Crystal; Symmetry; Case; Theory; Result
rhombohedral ZnInSbTe; R3m, rhombohedral; start: r²SCAN, carriers: holes; G0W0@r2SCAN; "m_h* (G0W0, lightest direction) 0.13 m_e; maximum directional hole effective mass (G₀W₀) 1.14 m_e; assured hole density-of-states effective mass (G0W0) 0.23 m_e; G0W0 Fermi surface complexity factor for holes 1.4; assured G₀W₀ valence-band complexity factor 1.4"
trigonal Ge₃W₄S₁₁; P3̄, trigonal; start: r²SCAN, carriers: holes; G0W0@r2SCAN; "m_h* (G0W0, lightest direction) 0.55 m_e; assured hole density-of-states effective mass (G0W0) 3.48 m_e; G0W0 Fermi surface complexity factor for holes 8.8; assured G₀W₀ valence-band complexity factor 8.8"